{"formula": "bare Mo(110)", "case": "surface Mo atom (bonded to H and 10 Mo, and to C and Al of the adsorbate; 0.2 Å above the adsorbate-free surface's top heavy atom) beside intact adsorbed AlMe2(OiPr), coverage 0.89 per nm²", "xc": "r2SCAN on r2SCAN+rVV10 geometries", "remark": "at best metastable, as a reacted form is lower", "Q_Bader of Mo (ground state) [e]": 0.17, "final-state Bader charge of Mo, including the core-hole charge [e]": -0.28}